First-principles data

clean (100) surface of silicon with p(2×2) ordering of buckled dimers, surface Si atom (bonded to 3 Si, and to Cl of the adsorbate; 0.5 Å below the adsorbate-free surface's top heavy atom) beside intact adsorbed SiMe3Cl, surface coverage 0.85 nm⁻²
functional: r2SCAN+rVV10
remark: at best metastable, as a reacted form is lower
shortest Si–Si bond length: 2.35 angstrom
longest Si-Si bond distance: 2.41 angstrom
Si–Cl bond length to the adsorbate: 2.44 angstrom